First-principles data

Within DFT (PBEsol), SnGe₂N₄ [I4̄2d] (remark: doubtful) is found to have a directionally averaged hole effective mass (harmonic mean) of 1.979 m_0.
Within DFT (PBE), Al₄AsPSb₂ [Cm] is found to have an atomic volume of 25.9 A^3/atom.
Within r2SCAN+D3(BJ), Bi₂Sb₂Se₃Te₃ [C2/m] is found to have a ΔH_f of -0.27 eV per atom.
Within DFT (r2SCAN), a (112̄0)-oriented Y₃In₂N₅ surface [R3̄m] (5.2 Å slab) is found to have an E_surf of 2.29 J m-2.
Within DFT (PBEsol), Cd₄TeSe₂S [P4̄2m] is found to have an electron band mass of 0.05 m_0.
Te incorporated on the Sb sublattice (Te(Sb)) in chalcopyrite-type zinc tin antimonide (1-in-16 replacement) was studied in MACE-MPA-0 (machine-learned potential), where its substitution energy equals -0.19 eV.
P substituting for As (site 2 of 4) in GaAl5As6 [Pmm2] (1 in 12) was studied in PET-OMAD-S (machine-learned potential), where its substitution energy equals -0.20 eV.
Within DFT (LDA), a sheet of Bi2Te2Se [R-3m] (1 layer) is found to have an electron affinity χ of 4.74 eV.